Calculated properties

one-shot HSE06 on r²SCAN+rVV10 orbitals and geometries gives an unsupported 6-cation-layer HfO2 (001) slab cleaved from the monoclinic P21/c phase (2×1 cell, bare, doped with 2 Gd for Hf and 1 O vacancy per 53 Å² cell, dopants in the second cation layer) (remark: not checked against measurements; includes a move of the O vacancy to the surface) a dopant formation energy with bixbyite Gd2O3 as source and monoclinic HfO2 as sink of 0.331 eV per Gd. CCSD(T)//ωB97X-D3(BJ) predicts that the gas-phase dissociative electron attachment e⁻ + SiH2I2 → SiH2I + I⁻ (remark: not checked against measurements) has a reaction threshold energy from thermochemistry at 0 K of 0.07 eV. r²SCAN+rVV10 gives coplanar C_Se–V_Se defect pair in 2D 2H-WSe2 (free-standing monolayer) (remark: such values missed their lab check) a trap level E_t − E_v (−/2−) of 1.94 eV, a trap depth E_c − E_t (−/2−) of -0.24 eV and a (-1/-2) transition level referenced to vacuum of -3.40 eV. HSE06 on r²SCAN geometries predicts that 4H-SiC (P63mc) with As on 2.78% of the C sites (1.3×10²¹ cm⁻³) (periodic array of neutral dopants, site beside 4 Si (hexagonal), at the undoped r2SCAN lattice, site symmetry 3m, no spin-orbit coupling) (remark: this method missed its lab check; another form is close in energy, and other methods may prefer it) has a calculated band gap change of the undoped host at the same electron concentration in a jellium background of -0.046 eV, an optical effective mass of the undoped host with the same number of electrons added in a jellium background of 0.427 m₀ and an unscreened plasma energy ħω_p of the undoped host at the same electron density in jellium of 2.08 eV. HSE06 gives Rh on Si's site in zinc-blende GeSi [F-43m] (remark: less sure for a partly filled d or f shell) a trap level E_t − E_v (+/0) of 0.39 eV, a trap depth E_c − E_t (+/0) of 0.71 eV, a trap level E_t − E_v (0/−) of 0.79 eV and a trap depth E_c − E_t (0/−) of 0.30 eV. r²SCAN predicts that an O atom (bonded to 3 In and 1 Zn at 2.04 to 2.33 Å) in amorphous In-Ga-Zn-O (In:Ga:Zn = 2:1:2) (pristine, quenched model 4) (remark: such values missed their lab check; a learned potential made the glass) has a nuclear quadrupole coupling constant C_Q of ¹⁷O of 3.50 MHz and an asymmetry parameter of the nuclear quadrupole interaction of 0.50. HSE06 on r²SCAN geometries predicts that an O atom (bonded to 3 In and 1 Zn; 2.73 Å from the defect) at interstitial H (charge +1; as a hydroxyl; nearest metals Ga at 2.4 Å, Ga at 2.5 Å, In at 2.5 Å, In at 2.6 Å and Zn at 3.3 Å) in amorphous InGaZnO4 (remark: such values missed their lab check; a learned potential made the glass; the sign means little, as η is near 1) has a nuclear quadrupole coupling constant C_Q of ¹⁷O of 1.95 MHz. binary-encounter-Bethe (BEB) theory on Hartree-Fock orbitals with an ωB97M-V threshold predicts that gaseous Si2 (name: disilicon) (remark: not checked against measurements) has an electron collisional ionisation rate coefficient in a Maxwellian plasma with kT_e = 2 eV of 1.3e-15 m³/s, an electron collisional ionisation rate coefficient in a Maxwellian plasma with kT_e = 3 eV of 6.8e-15 m³/s, an electron collisional ionisation rate coefficient in a Maxwellian plasma with kT_e = 5 eV of 2.9e-14 m³/s and an electron collisional ionisation rate coefficient in a Maxwellian plasma with kT_e = 10 eV of 1e-13 m³/s. rev-vdW-DF2 predicts that the band of the antisymmetric C-H stretch of CH3 bonded to Si (18 modes per cell) on a-SiO2 with OSi(CH3)3 and OH surface densities of 2.1 and 2.1 nm⁻² (simulation cell of 1.5 nm²) (remark: one small patch, and a learned potential made the glass) has an average length of the stretching bonds of 1.103 angstrom. a collision-limit estimate on r²SCAN-D4//PBE0-D3(BJ) gives the gas-phase reaction [Cu(NMe2)]2 → 2 Cu(NMe2) (remark: not checked against measurements) a log10 of an upper bound on the high-pressure rate constant in s⁻¹ at 200 °C of -7.1, a log10 of an upper bound on the high-pressure rate constant in s⁻¹ at 300 °C of -2.5 and a log10 of an upper bound on the high-pressure rate constant in s⁻¹ at 400 °C of 0.8. r²SCAN predicts that interstitial oxygen in Ru [P63/mmc, No. 194] (remark: not checked against measurements) has a formation energy above that of the most favorable O site of 0.00 eV. transition-state theory on optB88-vdW//r²SCAN+rVV10 predicts that the reaction [C5H4N]* + Mo(NtBu)2(NMe2)2 → NMe2* + [C5H4N]Mo(NtBu)2(NMe2)* (Mo(NtBu)2(NMe2)2 = bis(tert-butylimido)bis(dimethylamido)molybdenum) at a full inhibitor layer of pyridine (bound by pyridine → C5H4N* + ½ H2; 4.6 per nm²) on Mo(110) (clean surface) (1.54 nm² supercell, gas pressure 10 Pa) (remark: not checked against measurements; from a constrained structure, not a true saddle; with estimated vibrations) has a log10 of the rate constant from the adsorbed state in s⁻¹ at 250 °C of -41.7. transition-state theory on ωB97M-V//r²SCAN+rVV10 predicts that the reaction O-H* + MoO2Cl2 → O-MoO2Cl* + HCl at a full inhibitor layer of bis(dimethylamino)dimethylsilane (bound by SiMe2(NMe2)2 + 2 H* → SiC4H13N* + C2H7N; 2.0 per nm²), less one molecule per cell, on amorphous WO3 with 4.1 OH per nm² (a model of tungsten's native oxide) (1.46 nm² cell, gas at 10 Pa) (remark: not checked against measurements; one patch of a glass that a learned potential made; with estimated vibrations) has an Arrhenius activation energy for desorption of the gaseous product at 400 °C of 0.35 eV and a log10 k_des (k_des in s⁻¹) for the gaseous product at 400 °C of 13.1. HSE06 (relaxed in HSE06) predicts that H interstitial in amorphous Ga-Zn-O (Ga:Zn = 2:1) (168-atom cell, configuration 2, Fermi energy at the conduction band edge, ½H2 reference) (remark: a learned potential made the glass; not checked against measurements) has a lowest defect formation energy over all sites, charge state +1 of -0.49 eV and a formation energy at the most stable site in charge state -1 (hydride only at charge -1) of 0.20 eV. PBEsol ΔSCF on HSE06 geometries predicts that an O atom (bonded to 2 Si at 1.62 to 1.63 Å with an angle of 148°; 2.0 Å from the defect's centre; 0.7 Å into the Si from the interface) at a Si dangling bond (backed by two Si and one O) with added F (charge 0; 0.7 Å into the Si from the interface) in a stack of SiO2/Si(001) (remark: atoms' shifts narrowly missed their lab check; one small model of the interface; includes this model's interface dipole) has an O 1s binding energy shift relative to the average inside the defect-free amorphous SiO2 of -1.28 eV, an O 1s ΔBE (initial-state part, ref. mean BE inside a-SiO2 without the defect) of 0.04 eV and a final-state term in ΔE_B(O 1s), taking the interior mean of the defect-free amorphous SiO2 as zero of -1.32 eV. r²SCAN+rVV10 on r²SCAN geometries predicts that an interstitial Mo impurity in hydrogenated silicon nitride dielectric (amorphous SiN:H, [H] = 20 at.%) (q = +4, midgap Fermi level, mean over the most stable site in each supercell) (remark: not checked against measurements; the glass is a bond-switching model; charge or spin leaves the guest in some cells) has a solution energy referenced to bulk Mo of 8.23 eV and an E_sol (ref. free Mo atom) of 2.24 eV. transition-state theory on r²SCAN-D4//PBE0-D3(BJ) gives the gas-phase reaction PH2(NHtBu) → PH2(NH2) + Me2C=CH2 (remark: not checked against measurements) a log10 of the high-pressure-limit rate constant in s⁻¹ at 200 °C of -15.0, a log10 of the high-pressure-limit rate constant in s⁻¹ at 300 °C of -9.9 and a log10 of the high-pressure-limit rate constant in s⁻¹ at 400 °C of -6.3. ωB97M-V/SMD//B3LYP-D4 with no outer waters predicts that [Ge(OH)(H2O)3]⁺ in aqueous solution (sawhorse structure, 2S + 1 = 1) has an E_HOMO of -9.750 eV, a LUMO energy (may be a diffuse state) of 0.755 eV, an implicit solvation energy of -323.6 kJ/mol and a dipole moment relative to the centre of mass of 8.30 D. PBE0-D3(BJ)//ωB97X-D3(BJ) gives gaseous PtCl4⁺ (doublet, rearranged, cation of: platinum tetrachloride) (remark: a ground state's spin is unsure) an E_el(quartet) − E_el(doublet) of -0.01 eV. r²SCAN predicts that an In atom (neighbours O at 2.05, 2.07, 2.13 and 2.14 Å; H at 2.00 Å; nearest metal In at 3.30 Å; 2.0 Å from the defect) at interstitial H (charge -1; as H on metal; nearest metals In at 2.0 Å, In at 2.0 Å, In at 2.3 Å, Zn at 3.0 Å and Zn at 3.0 Å) in amorphous In-Ga-Zn oxide (In:Ga:Zn = 4:2:3) (remark: such values missed their lab check, which had only other elements; a learned potential made the glass; usually not the lowest form at this charge; includes a lasting rearrangement of the glass) has an indium-115 quadrupolar coupling C_Q of -219 MHz and an asymmetry parameter of the nuclear quadrupole interaction of 0.36. r²SCAN predicts that a suspended (111)-oriented film, 0.74 nm in thickness, of NiAl [Pm-3m, No. 221] (9 atomic layers, Al-terminated on both sides, ordered Cl adlayer of 7.1 atoms/nm² on the top surface) (remark: this method missed its lab check on elements' work functions) has a work function Φ averaged over both faces of 5.24 eV. r²SCAN+rVV10 gives a slab model of the orthorhombic Pca21 HfO2 (101) surface (free-standing, 12 cation layers) (P ∥ c, F⁻(ads) on the P+ face and substitutional F_O on the P− face, 1 of each per 36 Å² cell) (remark: not checked against measurements) an average bond length d_avg of F coordinated to 2 metal atoms at the surface with positive polarization charge of 2.22 angstrom, a ⟨q_Bader⟩ of F_2c at the positive polar surface of -0.77 e, an average bond length d_avg of O coordinated to 2 metal atoms at the surface with positive polarization charge of 2.02 angstrom, a ⟨q_Bader⟩ of O_2c at the positive polar surface of -1.27 e, an average bond length d_avg of O coordinated to 3 metal atoms at the surface with positive polarization charge of 2.15 angstrom and a ⟨q_Bader⟩ of O_3c at the positive polar surface of -1.31 e. r²SCAN+rVV10 gives NEt3 adsorbed on TiN(111), with a full layer of O in the places of the next N (coverage 1.08 per nm², intact) (remark: an idealized termination; a bond of the surface opens) a net Bader charge of the adsorbate of 0.18 e and a ΔΦ of -2.63 eV. ωB97M-V//r²SCAN+rVV10 with a CCSD(T) cluster correction gives the etch step (*N)2(*NH)Si(CF3) + H2O(g) → (*N)2Si(CF3)(OH) + *NH2 (H2O breaking the Si-N back bond (to *NH)) on β-phase Si3N4(0001) with mixed surface termination, 6.0 NH2 plus 6.0 NH per nm² (cell area 1.50 nm²) (remark: not checked against measurements) a reactant adsorption energy before reaction (negative means binding) of -0.45 eV and a reaction energy referenced to the separated reactants of 1.92 eV.